{"formula": "Langmuir–Hinshelwood reaction between Al(N(CH3)2)3* and RuF5* yielding Al(N(CH3)2)3F* and RuF4* on the Al/Ru-terminated RuAl(110) slab", "xc": "harmonic transition-state theory on optB88-vdW//rev-vdW-DF2", "remark": "the same calculation in rev-vdW-DF2 missed its lab check on barriers; the barrier may be far too high, as the top wasn't joined to the reactant; no saddle, as the path falls straight to the products; further bonds break past the saddle", "log10(k_f/s⁻¹) at 200 °C, per site at unit coverages": 10.0, "log10(k_f/s⁻¹) at 300 °C, per site at unit coverages": 10.6, "log10(k_f/s⁻¹) at 400 °C, per site at unit coverages": 11.0, "log10 of the site-normalized backward rate constant in s⁻¹ at unit coverages, 300 °C": -1.6}